Calculated properties

formula  symmetry  system  method  remark  maximum zone-center phonon frequency (no LO-TO splitting) [cm^-1]
Be3O4Pb  P-62c  -  GGA-PBE  without LO-TO splitting  956
FNTi  F-43m  on the lattice of HfNF  PBE+U  without LO-TO splitting  429